formula; symmetry; system; functional; remark; defect formation energy [eV]
AuCu; Pmma; neutral Au antisite on the Cu site (Au_Cu), Cu-rich limit, 32-atom supercell; DFT (r2SCAN); -; 0.45
Ta4Nb4CN3; P3m1; neutral vacant N site (Va_N) (site 2 of 3), 48-site supercell, all Δμ = 0 relative to the elemental phases; PET-MAD-S 1.6 (machine-learned potential); -; 3.08
Nb2CSSe; -; neutral S vacancy in a sheet, 35-atom cell, from the pure elements; DFT (LDA); doubtful: it includes the strain energy of another functional's geometry; 2.43
Pd2Ni; I4/mmm; neutral vacant Ni site (Va_Ni), Pd-rich limit, 27-atom supercell; SevenNet-0 (machine-learned potential); -; 0.60
MgTi2C; P63/mmc; neutral vacant Mg site (Va_Mg), 32-site supercell, all Δμ = 0 relative to the elemental phases; PET-OMat-S (machine-learned potential); -; 1.52
Pb4SSe2Te; P2/m; neutral Se antisite on the S site (Se_S), 32-site supercell, all Δμ = 0 relative to the elemental phases; hybrid DFT (HSE06); doubtful: it includes the strain energy of another functional's geometry; -0.20
molybdenum diarsenide; Cmc21; neutral vacant As site (Va_As) (4-fold site), As-rich limit, 36-atom supercell; hybrid DFT (HSE06); doubtful: it includes the strain energy of another functional's geometry; 3.37
Mg2Au9Zn; P4/mmm; neutral vacant Au site (Va_Au) (site 1 of 4), 24-site supercell, all Δμ = 0 relative to the elemental phases; BEEF-vdW; doubtful: it includes the strain energy of another functional's geometry; -0.04
ZrCd3; Pm-3m; neutral C interstitial defect (C_i), Cd-rich limit, 32-atom supercell; hybrid DFT (HSE06); doubtful: it includes the strain energy of another functional's geometry; 0.28
ZrCu4Al8; Immm; neutral C interstitial defect (C_i), 26-site supercell, all Δμ = 0 relative to the elemental phases; DFT (PBEsol); -; 0.79
Fr2RbNbTe4; I-42m; neutral Rb antisite on the Fr site (Rb_Fr), 32-site supercell, all Δμ = 0 relative to the elemental phases; DFT (r2SCAN); -; 0.01
LuScTa2O8; P2; neutral vacant O site (Va_O) (next to 1 Lu, 1 Sc and 1 Ta), 24-site supercell, all Δμ = 0 relative to the elemental phases; MACE-MPA-0+D3(BJ) (machine-learned potential); -; 6.87
TaSn2S4Se2; C2/m; neutral vacant S site (Va_S) (next to 1 Sn and 2 Ta), 27-site supercell, all Δμ = 0 relative to the elemental phases; vdW-DF; doubtful: it includes the strain energy of another functional's geometry; 1.86
Sr2Pt3Sn; R-3m; neutral H interstitial defect (H_i), 24-site supercell, all Δμ = 0 relative to the elemental phases; SCAN; doubtful: it includes the strain energy of another functional's geometry; -0.22
In5AsSb4; C2/m; neutral vacant Sb site (Va_Sb) (site 2 of 2), 30-site supercell, all Δμ = 0 relative to the elemental phases; DFT (r2SCAN); doubtful: it includes the strain energy of another functional's geometry; 0.55
Sc3Ga3Al2N8; P-4; neutral vacant Al site (Va_Al) (site 1 of 2), 32-site supercell, all Δμ = 0 relative to the elemental phases; DFT (PBEsol); doubtful: the cell, or its vacuum, may be too small for this result; 9.06
BaCuBiTe3; P-1; neutral vacant Cu site (Va_Cu), 36-site supercell, all Δμ = 0 relative to the elemental phases; DFT (r2SCAN); -; 0.27
Ta2Nb2Mn; I4/mmm; neutral Ta vacancy, 25-atom cell, from the pure elements; SCAN; doubtful: it includes the strain energy of another functional's geometry; 4.21
Sr2Pt3AgAl4; P-4m2; neutral vacant Sr site (Va_Sr), 30-site supercell, all Δμ = 0 relative to the elemental phases; PET-MAD-S 1.6 (machine-learned potential); -; 3.33
Nb3N2; R-3c; neutral vacant N site (Va_N), Nb-rich limit, 40-atom supercell; optB88-vdW; doubtful: it includes the strain energy of another functional's geometry; -0.11
ScAg8Zn4; C2/m; neutral vacant Ag site (Va_Ag) (12-fold site), 26-site supercell, all Δμ = 0 relative to the elemental phases; DFT (PBEsol); -; 0.90
RbLi2F3; I4/mmm; neutral vacant F site (Va_F) (4-fold site), 30-site supercell, all Δμ = 0 relative to the elemental phases; BLYP; -; 7.32
YMnSi; Pnma; neutral vacant Mn site (Va_Mn), 24-site supercell, all Δμ = 0 relative to the elemental phases; PET-OMat-S (machine-learned potential); -; 1.00
ZrPdSi; Pnma; neutral Si antisite on the Pd site (Si_Pd), 24-site supercell, all Δμ = 0 relative to the elemental phases; DFT (PBEsol); -; 1.50
platinum disulphide; Fd-3m; neutral vacant S site (Va_S), S-rich limit, 24-atom supercell; hybrid DFT (HSE06); -; 2.08
CsPdO6I; P312; neutral Cs interstitial (Cs_i), 27-site supercell, all Δμ = 0 relative to the elemental phases; rev-vdW-DF2; doubtful: it includes the strain energy of another functional's geometry; -1.64
Ta2NbWS8; Pmm2; neutral W antisite on the Ta site (W_Ta) (site 1 of 2), 24-site supercell, all Δμ = 0 relative to the elemental phases; r²SCAN+D3(BJ); -; 0.89
La6YAl; P4/mmm; neutral vacant La site (Va_La) (next to 8 La and 4 Y), 32-site supercell, all Δμ = 0 relative to the elemental phases; DFT (PBEsol); -; 1.73
TcSi; P213; neutral Tc vacancy, 32-atom cell, Tc-rich; PET-MAD-S 1.6 (machine-learned potential); -; 1.79
KCr4O8; I4/m; neutral vacant O site (Va_O) (site 1 of 2), 26-site supercell, all Δμ = 0 relative to the elemental phases; hybrid DFT (HSE06); doubtful: it includes the strain energy of another functional's geometry; 2.38
YMn2Ga2C; P4/mmm; neutral vacant Mn site (Va_Mn), 24-site supercell, all Δμ = 0 relative to the elemental phases; DFT (r2SCAN); -; 2.77
PH4Br; P4/nmm; neutral H vacancy, 48-atom cell, from the pure elements; r²SCAN+D3(BJ); -; 1.59